Calculated properties

Mg on B's site next to a vacancy of N in BN (F-43m) (charge +1, spin 1/2, about C3v symmetry) was studied in PBEsol on HSE06 geometries, where its total spin-up minus spin-down population of the B atoms equals 0.57 electrons, its total spin-up minus spin-down population of the Mg atoms equals 0.14 electrons and its total spin-up minus spin-down population of the N atoms equals 0.29 electrons.